Calculated properties

We ran r2SCAN+U on orthorhombic BiCr₂WO₈ [Cmmm, No. 65] and found that its shear modulus μ is 97.7 GPa, its Young's modulus E is 252 GPa, its Poisson's ratio (μ) is 0.29, its mass per unit volume is 7.56 g cm⁻³, its bulk modulus of elasticity is 199 GPa and its elastic anisotropy (universal index) is 1.5. When cubic Rb₂LiInF₆ [Fm3̄m, No. 225] is calculated with r2SCAN, the In–F nearest-neighbor distance is 2.09 Å, the Li–F nearest-neighbor distance is 2.11 Å and the Rb–F nearest-neighbor distance is 2.96 Å. When monoclinic Tl₃Ca₂UTe₆ [C2/m, No. 12] is calculated with r2SCAN+rVV10, the number of electrons in occupied 5s states per Te atom is 1.7, the mean energy of the filled tellurium 5s states measured from the valence band edge is -10.32 eV, the number of electrons in occupied 5p states per Te atom is 4.6 and the mean energy of the filled tellurium 5p states measured from the valence band edge is -1.77 eV. When tetragonal Rb₂BaNp₂S₇ [I4/mmm, No. 139] is calculated with r2SCAN+rVV10, the heat of formation is -1.68 eV atom⁻¹.